Within DFT-r2SCAN, an O atom (bonded to 2 In and 1 Ga; 3.31 Å from the defect) at an O vacancy holding one H (charge +1; as H on metal; the missing O was bonded to 1 In and 2 Ga; nearest metals Ga at 1.9 Å, In at 2.2 Å, Ga at 2.4 Å, Ga at 2.9 Å and Ga at 3.5 Å) in amorphous indium gallium oxide with an atomic In:Ga ratio of 1:1 (remark: such values missed their lab check; a learned potential made the glass) is found to have a quadrupole coupling C_Q of ¹⁷O of 4.65 MHz and a field-gradient asymmetry η of 0.58.
Ag at the fcc Rh Σ7 (321)[1̄11] symmetric tilt GB (one solute per 0.81 nm² of boundary area) was studied in RPBE (remark: only its sign in r2SCAN was checked against measurements), where its Rice-Wang change in the work of separation per solute atom (negative if embrittling) (solute left where the cleavage finds it) equals -0.74 eV.
the exchange reaction In(CH₃)F₂(g) + Al(CH₃)₃(g) → In(CH₃)₂F(g) + Al(CH₃)₂F(g) was studied in ωB97X-D3(BJ), where its In-F distance (reacting bond in the first reactant) equals 1.95 Å, its In-F Mayer bond order (reacting bond in the first reactant) equals 0.84, its Hirshfeld charge on the In in the first reactant equals 0.81 e, its Al-C distance (reacting bond in the second reactant) equals 1.96 Å, its Al-C Mayer bond order (reacting bond in the second reactant) equals 1.05 and its Hirshfeld charge on the Al in the second reactant equals 0.59 e.
the reaction Ru(CH2CHCHCH2)(PhEt)* + O* → Ru(PhEt)* + CH2CHCHCH2O* on Ru(0001) (PhEt: ethylbenzene) was studied in harmonic transition-state theory on RPBE//rev-vdW-DF2 (remark: a bond is so stretched that an adsorbate may be little more than its pieces; the barrier may be far too high, as the path may not begin at the reactant's lowest pose; only an estimate, as no saddle converged), where its log10 of the forward rate constant in s⁻¹ (200 °C, per site at unit coverages) equals -13.3, its log10 of the forward rate constant in s⁻¹ (300 °C, per site at unit coverages) equals -8.8 and its log10 of the forward rate constant in s⁻¹ (400 °C, per site at unit coverages) equals -5.6.
Within DFT-r2SCAN, a Zn atom (bonded to 4 O; 3.74 Å from the defect) at an O vacancy (charge +2; the missing O was bonded to 2 Ga and 1 Zn; nearest metals Ga at 1.8 Å, Zn at 2.4 Å, Ga at 2.5 Å, Ga at 3.2 Å and Ga at 3.5 Å) in amorphous gallium zinc oxide with an atomic Ga:Zn ratio of 5:1 (remark: not checked against measurements; a learned potential made the glass; without the cell's charged background, about 0.2 eV higher per unit of positive charge; with the core hole its sign may differ) is found to have an initial-state Zn 1s binding-energy shift (relative to its element's mean in the defect-free film) of -0.09 eV and an initial-state Zn 1s binding-energy shift (relative to the same atom without the defect) of 0.15 eV.
Within ωB97X-D3(BJ), the product complex of the gas-phase protolysis Rh(MeCp)(chd) + CH3OH → Rh(CH3O)(chd) + MeCpH (singlet; MeCpH: 1-methylcyclopentadiene, chd: 1,3-cyclohexadiene) is found to have a H-C distance (bond that the reaction forms) of 1.10 Å and a H-C Mayer bond order (bond that the reaction forms) of 0.92.
Within PBEsol on rescaled r²SCAN geometries, a freestanding (110) thin film (t = 3.95 nm) of Ir [Fm3̄m] (29-monolayer film, J ∥ [11̄0], 300 K) (remark: not checked against measurements; a lower magnetic state may have been missed) is found to have a ballistic conductance per width (Fermi level shifted by -0.2 eV) of 77.4 G₀/nm, a ballistic conductance per width (Fermi level shifted by -0.1 eV) of 78.0 G₀/nm, a ballistic conductance per width (Fermi level shifted by +0.1 eV) of 82.0 G₀/nm and a ballistic conductance per width (Fermi level shifted by +0.2 eV) of 84.3 G₀/nm.
Within r²SCAN+rVV10 on r²SCAN geometries, an excess Au atom in non-crystalline Si₃N₄ (charge q = +1, average of all cells) (remark: not checked against measurements; a learned potential made the glass; the guest binds to a flaw of the glass in some cells; a lower path may be missing) is found to have a barrier to migrate 10 Å from its lowest site of 3.88 eV.